Simulation summary

Calculations on the V-Al compound V<sub>2</sub>Al (Cmcm, #63) with SCAN+rVV10 yield a ΔE<sub>f</sub> of -0.19 eV per atom.

Calculations on the Y-In-Cu compound Y<sub>2</sub>InCu<sub>3</sub> (P4mm, #99) with r²SCAN yield a ΔE<sub>f</sub> of -0.21 eV per atom.

Calculations on CsVCl<sub>6</sub> (cesium vanadium chloride) (C2/m, #12) with PBEsol yield a ΔE<sub>f</sub> of -1.33 eV per atom.

Calculations on SrAu<sub>2</sub>P (strontium gold phosphide) (I-4m2, #119) with HSE06 (remark: doubtful: it includes the strain energy of another functional's geometry) yield a ΔE<sub>f</sub> of -0.68 eV per atom.

Calculations on the Ag-Au compound Ag<sub>3</sub>Au (P6<sub>3</sub>/mmc, #194) with HSE06 yield a ΔE<sub>f</sub> of -0.04 eV per atom.

Calculations on Ca<sub>2</sub>Zn<sub>3</sub>S<sub>5</sub> (calcium zinc sulfide) (R3m, #160) with r²SCAN yield a ΔE<sub>f</sub> of -1.37 eV per atom.

Calculations on the Ta-Pt-Ni compound TaPtNi<sub>2</sub> (I4/mmm, #139) with MACE-MPA-0 (machine-learned potential) yield a ΔE<sub>f</sub> of -0.48 eV per atom.

With optB88-vdW, we obtain for Zr<sub>3</sub>TiSe<sub>2</sub>Te<sub>6</sub> (P2/m, #10) (remark: doubtful: it includes the strain energy of another functional's geometry) a ΔE<sub>f</sub> of -1.06 eV per atom.

With OFR2, we obtain for BaPdGeSi2 (I4mm) a ΔE<sub>f</sub> of -0.54 eV per atom.

Calculations on ordered MgS<sub>0.25</sub>Te<sub>0.75</sub> (R3m, #160) with PBEsol yield a ΔE<sub>f</sub> of -0.93 eV per atom.

With r2SCAN+rVV10, we obtain for KYIn<sub>2</sub>Cl<sub>6</sub> (potassium yttrium indium chloride) (R3, #146) (remark: doubtful: it relaxed to a cell whose proportions differ from the given one's by over 8%) a ΔE<sub>f</sub> of -1.93 eV per atom.

Calculations on PbSiGe<sub>2</sub> (C2/m, #12) with HSE06 yield a ΔE<sub>f</sub> of 0.21 eV per atom.

Calculations on Mg<sub>2</sub>LaBiO<sub>6</sub> (magnesium lanthanum bismuth oxide) (R-3, #148) with HSE06 yield a ΔE<sub>f</sub> of -2.19 eV per atom.

With PBEsol+D3, we obtain for the Ag-Cu-In compound Ag<sub>2</sub>CuIn (F-43m, #216) (remark: doubtful: it includes the strain energy of another functional's geometry) a ΔE<sub>f</sub> of -0.08 eV per atom.

Calculations on the Ru-Ni-Al compound Ru<sub>3</sub>Ni<sub>2</sub>Al<sub>5</sub> (P2/m, #10) with r2SCAN+rVV10 yield a ΔE<sub>f</sub> of -0.76 eV per atom.

Calculations on Mg<sub>4</sub>ZnS<sub>2</sub>Se<sub>3</sub> (Imm2, #44) with PBEsol yield a ΔE<sub>f</sub> of -1.17 eV per atom.

With rSCAN, we obtain for CaAs<sub>2</sub> (calcium arsenide) (P2<sub>1</sub>/m, #11) (remark: doubtful: it includes the strain energy of another functional's geometry) a ΔE<sub>f</sub> of -0.85 eV per atom.

Calculations on Pb5SSe2Te2 (R3m) with r2SCAN+SOC (remark: doubtful: it includes the strain energy of another functional's geometry) yield a ΔE<sub>f</sub> of -0.54 eV per atom.

With PBEsol, we obtain for Pb4SnS3Se2 (I4mm) a ΔE<sub>f</sub> of -0.53 eV per atom.

Calculations on Li<sub>2</sub>CrO<sub>2</sub> (lithium chromium oxide) (P-3m1, #164) with PBEsol (remark: not the ground state) yield a ΔE<sub>f</sub> of -1.49 eV per atom.

Calculations on KTl<sub>2</sub>NbSe<sub>4</sub> (potassium thallium niobium selenide) (I-42m, #121) with r²SCAN yield a ΔE<sub>f</sub> of -0.92 eV per atom.

With PBEsol+D3, we obtain for AgIn<sub>5</sub>S<sub>4</sub>Se<sub>4</sub> (P-42m, #111) (remark: doubtful: it includes the strain energy of another functional's geometry) a ΔE<sub>f</sub> of -0.51 eV per atom.

Calculations on the Hf-Sn compound HfSn<sub>2</sub> (I4/mmm, #139) with PET-OMAD-S (machine-learned potential) yield a ΔE<sub>f</sub> of -0.26 eV per atom.

Calculations on the Ti-Au-In compound TiAuIn (F-43m, #216) with PET-OMAD-S+D3(BJ) (machine-learned potential) yield a ΔE<sub>f</sub> of -0.26 eV per atom.